GW (G0W0@r2SCAN) run on TlCu2InCl6 (space group R-3), -2.25% uniaxial strain along [11-20] finished: theoretical band gap = 2.74 eV
DFT (r2SCAN) run on Pb₂SnTiO₆ (space group P4mm, no. 99) finished: theoretical band gap = 2.74 eV